{"formula": "rock-salt EuS", "xc": "revPBE+D3", "remark": "the same as its TO mode, since it is a metal in this method", "long-wavelength LO phonon frequency ω_LO [cm-1]": 220, "experimental value": "zone-centre LO phonon 278 cm⁻¹ (cubic, 2 K, IR measurement)"}
{"formula": "schafarzikite (FeSb₂O₄)", "xc": "DFT-HSE06", "remark": "the highest of several in any direction", "long-wavelength LO phonon frequency ω_LO [cm-1]": 729}
{"formula": "ilmenite-type CoTiO₃", "xc": "r2SCAN+D3", "remark": "the highest of several in any direction; with HSE06's ε∞", "long-wavelength LO phonon frequency ω_LO [cm-1]": 782}
{"formula": "TbMnO₃", "sg": "No. 62", "xc": "BLYP", "remark": "the highest of several in any direction", "long-wavelength LO phonon frequency ω_LO [cm-1]": 634}
{"formula": "δ-TiN", "xc": "r2SCANh", "remark": "the same as its TO mode, since it is a metal in this method", "long-wavelength LO phonon frequency ω_LO [cm-1]": 536}
{"formula": "perovskite KCuF₃", "sg": "No. 140", "xc": "B3LYP", "remark": "the highest of several in any direction", "long-wavelength LO phonon frequency ω_LO [cm-1]": 538}
{"formula": "ErPO4", "sg": "I41/amd", "xc": "PBE0", "remark": "the highest of several in any direction", "long-wavelength LO phonon frequency ω_LO [cm-1]": 1209}
{"formula": "double perovskite Cs₂NaFeCl₆", "sg": "No. 225", "xc": "HSEsol", "remark": "the highest of several", "long-wavelength LO phonon frequency ω_LO [cm-1]": 307}
{"formula": "pyrochlore Y₂Ti₂O₇", "xc": "revPBE", "remark": "the highest of several", "long-wavelength LO phonon frequency ω_LO [cm-1]": 683}
{"formula": "spinel ZnCr₂S₄", "sg": "No. 227", "xc": "BLYP", "remark": "the highest of several", "long-wavelength LO phonon frequency ω_LO [cm-1]": 350}
{"formula": "wurtzite GaN", "sg": "P63mc", "xc": "HSE06+D3", "remark": "the highest of several in any direction", "long-wavelength LO phonon frequency ω_LO [cm-1]": 772, "experimental value": "zone-centre LO phonon 735 cm⁻¹ (wurtzite, 298 K)"}
{"formula": "double perovskite Ba2MgWO6", "sg": "Fm-3m", "xc": "revPBE", "remark": "the highest of several", "long-wavelength LO phonon frequency ω_LO [cm-1]": 660}
{"formula": "bismoclite (BiOCl)", "xc": "r2SCAN0", "remark": "the highest of several in any direction", "long-wavelength LO phonon frequency ω_LO [cm-1]": 571}
{"formula": "yttrium aluminum garnet (Y₃Al₅O₁₂)", "xc": "r2SCAN+D4", "remark": "the highest of several", "long-wavelength LO phonon frequency ω_LO [cm-1]": 862}
{"formula": "rock-salt EuSe", "xc": "revPBE+D3", "remark": "the same as its TO mode, since it is a metal in this method", "long-wavelength LO phonon frequency ω_LO [cm-1]": 151, "experimental value": "zone-centre LO phonon 182 cm⁻¹ (face centered cubic)"}
{"formula": "GdFeO₃", "sg": "No. 62", "xc": "r2SCAN+rVV10", "remark": "the highest of several in any direction; with HSE06's ε∞", "long-wavelength LO phonon frequency ω_LO [cm-1]": 674}
{"formula": "TiS₃", "sg": "No. 11", "xc": "B3LYP", "remark": "it relaxed far from the starting structure; the highest of several in any direction", "long-wavelength LO phonon frequency ω_LO [cm-1]": 573}
{"formula": "pyrophanite (MnTiO3)", "sg": "R-3", "xc": "r2SCAN+D3", "remark": "D3 may have made this false; the highest of several in any direction; with HSE06's ε∞", "long-wavelength LO phonon frequency ω_LO [cm-1]": 771}
{"formula": "tetragonal BiOBr", "xc": "B3LYP", "remark": "it relaxed far from the starting structure; the highest of several in any direction", "long-wavelength LO phonon frequency ω_LO [cm-1]": 519}
{"formula": "anatase TiO2", "sg": "I41/amd", "xc": "HSE06+D3", "remark": "the highest of several in any direction", "long-wavelength LO phonon frequency ω_LO [cm-1]": 908}
{"formula": "K3GdF6", "sg": "P21/c", "xc": "RPBE", "remark": "the highest of several in any direction", "long-wavelength LO phonon frequency ω_LO [cm-1]": 391}
{"formula": "spinel ZnMn₂O₄", "xc": "PBE0", "remark": "the highest of several in any direction", "long-wavelength LO phonon frequency ω_LO [cm-1]": 744}
{"formula": "Al2W3O12", "sg": "Pbcn", "xc": "DFT (LDA)", "remark": "the highest of several in any direction", "long-wavelength LO phonon frequency ω_LO [cm-1]": 1062}
{"formula": "CdCl₂", "sg": "No. 166", "xc": "revPBE", "remark": "it relaxed far from the starting structure; the highest of several in any direction", "long-wavelength LO phonon frequency ω_LO [cm-1]": 213}
{"formula": "chalcopyrite ZnGeP2", "sg": "I-42d", "xc": "DFT-HSE06", "remark": "the highest of several in any direction", "long-wavelength LO phonon frequency ω_LO [cm-1]": 411}
{"formula": "scheelite-type SrMoO4", "sg": "I41/a", "xc": "r2SCAN+D4", "remark": "the highest of several in any direction", "long-wavelength LO phonon frequency ω_LO [cm-1]": 920}
{"formula": "bismuthinite (Bi₂S₃)", "xc": "revPBE", "remark": "it relaxed far from the starting structure; the highest of several in any direction", "long-wavelength LO phonon frequency ω_LO [cm-1]": 296}
{"formula": "Na₂Ti₃O₇", "sg": "No. 11", "xc": "r2SCAN+D4", "remark": "the highest of several in any direction", "long-wavelength LO phonon frequency ω_LO [cm-1]": 961}
{"formula": "scheelite-type CaMoO₄", "sg": "No. 88", "xc": "r2SCANh", "remark": "the highest of several in any direction", "long-wavelength LO phonon frequency ω_LO [cm-1]": 937}
{"formula": "spinel ZnCo₂O₄", "xc": "DFT-PBEsol", "remark": "the highest of several", "long-wavelength LO phonon frequency ω_LO [cm-1]": 649}
{"formula": "wakefieldite-(Nd) (NdVO₄)", "xc": "DFT-PBEsol", "remark": "the highest of several in any direction", "long-wavelength LO phonon frequency ω_LO [cm-1]": 940}
{"formula": "pyrochlore La₂Hf₂O₇", "sg": "No. 227", "xc": "RPBE", "remark": "the highest of several", "long-wavelength LO phonon frequency ω_LO [cm-1]": 607}